First-principles data

formula, symmetry, system, theory, remark, result
Ga5NP3As, R3m, -, PET-OMAD-S+D3(BJ) (machine-learned potential), -, elastic tensor component C44 39.58 GPa; isotropic Poisson ratio (VRH) 0.289; calculated Vickers hardness (empirical relation) 6.671 GPa; v_L (polycrystal) 5.557 km s⁻¹; transverse wave speed c_T in a polycrystalline solid 3.026 km s⁻¹; elastic Debye temperature θ_D 381.6 K
Ca1 Pb1, "P4/mmm, tetragonal", "(110) facet, 10.1 Å thin film", SOGGA, -, workfunction 2.9 eV
IrRh3, I4/mmm, "Au substituting for Rh (site 1 of 2), 1 in 24", PBEsol, doubtful, ΔE_sub 0.7 eV
RuCuAl, F-43m, -, PET-OMat-S (machine-learned potential), -, formation energy per atom 0.2 eV atom⁻¹
Ta1 Ti1 W2, "F-43m, cubic", "(110) facet, 6.7 Å thin film", HSE12s+SOC, -, theoretical E_gap 0.0 eV
ordered Mg0.5Zn0.5O, "P2/m, monoclinic", -, r2SCAN, -, lattice parameter a 5.186 Å; lattice constant b 2.999 Å; c-axis lattice parameter 9.935 Å
Te2 Zr1, "C2/m, monoclinic", "(010) facet, 5.8 Å thin film", r2SCAN+SOC, doubtful: it includes the strain energy of another functional's geometry, surface energy per unit area 0.9 J/m²
Pt5 Sn1, "Cmmm, orthorhombic", "(100) facet, 10.0 Å thin film", optB86b-vdW, -, electronic density of states near the Fermi level (within about 0.2 eV) 0.769 states/eV per atom